Computed values

TiSn₃S₄TeSe₃ [R3m] by r2SCAN meta-GGA (remark: doubtful: it includes the strain energy of another functional's geometry) => energy of formation -0.59 eV/atom